Relaxed structures from a DFT study of C at the coincidence interface of Cu(111) with Mo(110)

They can include metastable forms and reference structures, such as a clean host or a free molecule. Learned potentials proposed many of the starting structures, and made any amorphous part.

A slab (CCu120Mo64), relaxed in r2SCAN with the first 36 atoms held:
185
Lattice="0 8.7579 0 -12.641 0 0 0 0 32.21" pbc="T T F"
Mo -4.735 0.002 13.129
Mo -11.056 0.123 13.102
Mo -7.895 0.065 13.141
Mo -1.576 0.065 13.141
Mo -6.315 2.21 13.139
Mo -3.156 2.21 13.139
Mo -12.635 2.297 13.116
Mo -9.477 2.297 13.116
Mo -7.895 4.444 13.141
Mo -4.735 4.381 13.129
Mo -1.576 4.444 13.141
Mo -11.056 4.502 13.102
Mo -6.315 6.589 13.139
Mo -3.156 6.589 13.139
Mo -12.635 6.676 13.116
Mo -9.477 6.676 13.116
Cu -11.056 3.079 15.319
Cu -11.056 7.458 15.319
Cu -12.337 0.943 15.353
Cu -9.775 0.943 15.353
Cu -7.267 1.236 15.44
Cu -2.204 1.236 15.44
Cu -4.735 1.408 15.365
Cu -8.517 3.266 15.421
Cu -0.954 3.266 15.421
Cu -6.01 3.55 15.396
Cu -3.46 3.55 15.396
Cu -12.337 5.322 15.353
Cu -9.775 5.322 15.353
Cu -7.267 5.615 15.44
Cu -2.204 5.615 15.44
Cu -4.735 5.787 15.365
Cu -8.517 7.645 15.421
Cu -0.954 7.645 15.421
Cu -6.01 7.929 15.396
Cu -3.46 7.929 15.396
C -4.733 0.056 6.091
Mo -12.558 0.07 6.494
Mo -9.55 0.078 6.494
Mo -6.686 0.06 6.453
Mo -2.781 0.064 6.453
Mo -4.735 2.204 6.499
Mo -11.056 2.279 6.502
Mo -7.965 2.331 6.501
Mo -1.503 2.334 6.504
Mo -6.31 4.442 6.458
Mo -3.159 4.438 6.458
Mo -12.602 4.451 6.488
Mo -9.507 4.453 6.489
Mo -11.053 6.635 6.503
Mo -7.967 6.559 6.504
Mo -1.502 6.562 6.501
Mo -4.734 6.668 6.498
Mo -4.734 0.056 8.62
Mo -6.32 2.245 8.629
Mo -3.15 2.244 8.631
Mo -4.734 4.435 8.628
Mo -6.319 6.632 8.631
Mo -3.149 6.632 8.629
Mo -11.055 0.078 8.678
Mo -7.93 0.068 8.697
Mo -1.54 0.067 8.697
Mo -12.632 2.275 8.671
Mo -9.478 2.275 8.672
Mo -7.881 4.447 8.673
Mo -1.589 4.445 8.673
Mo -11.056 4.457 8.681
Mo -12.633 6.633 8.672
Mo -9.479 6.633 8.672
Mo -6.307 0.048 10.898
Mo -3.163 0.047 10.898
Mo -12.636 0.085 10.918
Mo -9.475 0.085 10.918
Mo -4.735 2.225 10.888
Mo -11.056 2.285 10.915
Mo -7.887 2.259 10.915
Mo -1.583 2.258 10.915
Mo -6.307 4.426 10.901
Mo -3.163 4.427 10.901
Mo -9.467 4.464 10.912
Mo -0.004 4.463 10.912
Mo -7.887 6.633 10.915
Mo -4.735 6.61 10.888
Mo -1.584 6.632 10.916
Mo -11.056 6.659 10.914
Cu -11.056 0.358 17.431
Cu -12.325 2.563 17.447
Cu -9.786 2.564 17.447
Cu -11.056 4.738 17.431
Cu -12.325 6.942 17.447
Cu -9.786 6.943 17.447
Cu -8.51 0.42 17.477
Cu -0.96 0.419 17.477
Cu -5.981 0.512 17.495
Cu -3.487 0.511 17.496
Cu -7.238 2.665 17.5
Cu -4.734 2.714 17.484
Cu -2.23 2.663 17.5
Cu -8.51 4.799 17.477
Cu -0.959 4.798 17.477
Cu -5.981 4.891 17.495
Cu -3.487 4.89 17.495
Cu -7.238 7.044 17.499
Cu -2.23 7.042 17.499
Cu -4.734 7.092 17.484
Cu -11.055 1.869 19.506
Cu -8.52 1.895 19.533
Cu -0.948 1.893 19.532
Cu -12.321 4.065 19.512
Cu -9.789 4.066 19.512
Cu -11.055 6.248 19.505
Cu -8.52 6.274 19.532
Cu -0.948 6.272 19.531
Cu -12.321 8.444 19.512
Cu -9.789 8.445 19.512
Cu -5.991 1.924 19.564
Cu -3.478 1.923 19.563
Cu -7.253 4.103 19.554
Cu -4.734 4.115 19.564
Cu -2.215 4.101 19.553
Cu -5.991 6.303 19.564
Cu -3.478 6.302 19.563
Cu -7.253 8.482 19.554
Cu -4.734 8.494 19.564
Cu -2.215 8.48 19.553
Cu -12.319 1.157 21.581
Cu -9.791 1.158 21.583
Cu -7.263 1.176 21.614
Cu -4.735 1.181 21.628
Cu -2.208 1.174 21.611
Cu -11.055 3.344 21.577
Cu -8.527 3.356 21.598
Cu -5.998 3.37 21.625
Cu -3.472 3.369 21.623
Cu -0.943 3.354 21.594
Cu -12.319 5.536 21.581
Cu -9.791 5.537 21.583
Cu -7.263 5.555 21.614
Cu -4.735 5.56 21.628
Cu -2.208 5.553 21.611
Cu -11.055 7.723 21.577
Cu -8.527 7.735 21.598
Cu -5.998 7.749 21.625
Cu -3.472 7.748 21.623
Cu -0.943 7.733 21.594
Cu -11.053 0.421 23.638
Cu -12.317 2.612 23.642
Cu -9.79 2.612 23.644
Cu -11.053 4.8 23.638
Cu -12.317 6.991 23.642
Cu -9.79 6.991 23.643
Cu -8.526 0.428 23.656
Cu -5.998 0.436 23.679
Cu -3.469 0.435 23.677
Cu -0.94 0.427 23.653
Cu -7.262 2.622 23.669
Cu -4.734 2.626 23.681
Cu -2.204 2.621 23.667
Cu -8.526 4.807 23.656
Cu -5.998 4.815 23.679
Cu -3.469 4.814 23.677
Cu -0.94 4.806 23.653
Cu -7.262 7.002 23.669
Cu -4.734 7.005 23.681
Cu -2.204 7 23.666
Cu -11.051 1.88 25.683
Cu -8.527 1.885 25.699
Cu -5.997 1.891 25.718
Cu -3.464 1.891 25.716
Cu -0.934 1.884 25.695
Cu -12.312 4.071 25.686
Cu -9.79 4.071 25.688
Cu -7.263 4.078 25.71
Cu -4.73 4.082 25.719
Cu -2.198 4.077 25.706
Cu -11.051 6.259 25.683
Cu -8.527 6.264 25.699
Cu -5.997 6.27 25.718
Cu -3.464 6.27 25.716
Cu -0.934 6.263 25.695
Cu -12.312 8.45 25.686
Cu -9.79 8.45 25.688
Cu -7.263 8.457 25.71
Cu -4.73 8.46 25.72
Cu -2.198 8.456 25.707

A slab (CCu120Mo64), relaxed in r2SCAN with the first 36 atoms held:
185
Lattice="0 8.7579 0 -12.641 0 0 0 0 32.21" pbc="T T F"
Mo -4.735 0.002 13.129
Mo -11.056 0.123 13.102
Mo -7.895 0.065 13.141
Mo -1.576 0.065 13.141
Mo -6.315 2.21 13.139
Mo -3.156 2.21 13.139
Mo -12.635 2.297 13.116
Mo -9.477 2.297 13.116
Mo -7.895 4.444 13.141
Mo -4.735 4.381 13.129
Mo -1.576 4.444 13.141
Mo -11.056 4.502 13.102
Mo -6.315 6.589 13.139
Mo -3.156 6.589 13.139
Mo -12.635 6.676 13.116
Mo -9.477 6.676 13.116
Cu -11.056 3.079 15.319
Cu -11.056 7.458 15.319
Cu -12.337 0.943 15.353
Cu -9.775 0.943 15.353
Cu -7.267 1.236 15.44
Cu -2.204 1.236 15.44
Cu -4.735 1.408 15.365
Cu -8.517 3.266 15.421
Cu -0.954 3.266 15.421
Cu -6.01 3.55 15.396
Cu -3.46 3.55 15.396
Cu -12.337 5.322 15.353
Cu -9.775 5.322 15.353
Cu -7.267 5.615 15.44
Cu -2.204 5.615 15.44
Cu -4.735 5.787 15.365
Cu -8.517 7.645 15.421
Cu -0.954 7.645 15.421
Cu -6.01 7.929 15.396
Cu -3.46 7.929 15.396
Mo -12.637 0.072 6.493
Mo -9.474 0.073 6.494
Mo -6.315 0.058 6.5
Mo -3.156 0.058 6.5
Mo -4.736 2.244 6.501
Mo -11.056 2.265 6.492
Mo -7.894 2.254 6.497
Mo -1.576 2.254 6.497
Mo -6.315 4.437 6.5
Mo -3.156 4.437 6.5
Mo -12.637 4.452 6.493
Mo -9.474 4.452 6.494
Mo -11.055 6.644 6.492
Mo -7.894 6.634 6.497
Mo -4.735 6.623 6.501
Mo -1.576 6.634 6.497
Mo -11.056 0.076 8.648
Mo -12.637 2.263 8.65
Mo -9.475 2.263 8.65
Mo -11.056 4.455 8.647
Mo -7.895 0.065 8.655
Mo -4.735 0.055 8.659
Mo -1.576 0.065 8.655
Mo -6.314 2.247 8.659
Mo -3.156 2.247 8.658
Mo -7.894 4.444 8.655
Mo -4.735 4.433 8.659
Mo -1.576 4.444 8.655
Mo -12.637 6.641 8.65
Mo -9.475 6.641 8.65
Mo -6.314 6.626 8.659
Mo -3.155 6.626 8.659
Mo -6.316 0.047 10.911
Mo -3.155 0.046 10.911
Mo -12.637 0.084 10.899
Mo -9.474 0.084 10.899
Mo -4.735 2.227 10.911
Mo -11.055 2.281 10.894
Mo -7.894 2.255 10.908
Mo -1.576 2.255 10.908
Mo -6.315 4.425 10.912
Mo -3.155 4.425 10.911
Mo -12.638 4.463 10.899
Mo -9.474 4.463 10.899
Mo -7.895 6.634 10.908
Mo -4.735 6.606 10.911
Mo -1.576 6.634 10.909
Mo -11.056 6.66 10.895
Cu -11.057 0.359 17.43
Cu -12.326 2.563 17.446
Cu -9.786 2.567 17.447
Cu -11.055 4.739 17.431
Cu -9.787 6.943 17.446
Cu -8.511 0.422 17.477
Cu -0.96 0.419 17.476
Cu -5.982 0.513 17.496
Cu -3.488 0.512 17.495
Cu -7.239 2.666 17.499
Cu -4.735 2.715 17.483
Cu -2.233 2.666 17.499
Cu -8.509 4.799 17.479
Cu -0.963 4.799 17.477
Cu -5.983 4.89 17.497
Cu -3.49 4.89 17.497
Cu -12.326 6.941 17.453
Cu -7.24 7.043 17.498
Cu -2.233 7.042 17.498
Cu -4.736 7.092 17.483
Cu -11.052 1.871 19.501
Cu -8.52 1.895 19.531
Cu -0.953 1.896 19.528
Cu -12.322 4.069 19.504
Cu -9.786 4.069 19.515
Cu -11.053 6.25 19.51
Cu -8.52 6.273 19.534
Cu -0.954 6.274 19.535
Cu -12.323 8.447 19.51
Cu -9.79 8.444 19.513
Cu -5.992 1.923 19.564
Cu -3.48 1.924 19.561
Cu -7.254 4.098 19.56
Cu -4.737 4.11 19.57
Cu -2.22 4.104 19.555
Cu -5.993 6.297 19.564
Cu -3.482 6.3 19.564
Cu -7.257 8.48 19.552
Cu -4.734 8.493 19.561
Cu -2.219 8.48 19.553
Cu -12.319 1.164 21.569
Cu -9.789 1.157 21.582
Cu -7.262 1.17 21.614
Cu -4.735 1.175 21.628
Cu -2.21 1.173 21.61
Cu -11.057 3.349 21.57
Cu -8.528 3.352 21.601
Cu -5.998 3.359 21.637
Cu -3.472 3.364 21.625
Cu -0.944 3.36 21.589
Cu -12.32 5.538 21.58
Cu -9.789 5.538 21.591
Cu -7.264 5.543 21.624
Cu -4.736 5.548 21.636
Cu -2.213 5.554 21.619
Cu -11.058 7.723 21.577
Cu -8.529 7.728 21.602
Cu -5.998 7.74 21.603
Cu -3.471 7.74 21.628
Cu -0.942 7.736 21.593
Cu -11.071 0.432 23.628
Cu -0.928 0.437 23.643
Cu -12.321 2.626 23.636
Cu -9.808 2.626 23.637
Cu -11.062 4.81 23.637
Cu -12.32 6.995 23.64
Cu -8.562 0.443 23.662
Cu -6.002 0.45 23.681
Cu -3.44 0.447 23.685
Cu -7.277 2.61 23.674
Cu -4.725 2.611 23.688
Cu -2.194 2.634 23.661
Cu -8.534 4.804 23.667
Cu -6.002 4.778 23.699
Cu -3.468 4.81 23.688
Cu -0.94 4.815 23.653
Cu -9.8 7 23.651
Cu -7.286 6.987 23.677
Cu -4.715 6.988 23.689
Cu -2.2 7.009 23.676
C -6.004 7.722 25.012
Cu -11.077 1.895 25.683
Cu -8.597 1.918 25.717
Cu -6.003 1.918 25.746
Cu -3.404 1.92 25.736
Cu -0.92 1.898 25.695
Cu -7.3 4.03 25.735
Cu -4.703 4.031 25.745
Cu -12.318 4.08 25.692
Cu -9.819 4.087 25.693
Cu -2.179 4.09 25.712
Cu -8.578 6.248 25.732
Cu -11.071 6.266 25.69
Cu -3.422 6.251 25.75
Cu -0.926 6.269 25.701
Cu -12.318 8.457 25.685
Cu -9.858 8.463 25.707
Cu -2.142 8.467 25.729
Cu -6.002 6.07 25.886
Cu -7.444 8.559 25.863
Cu -4.563 8.556 25.871
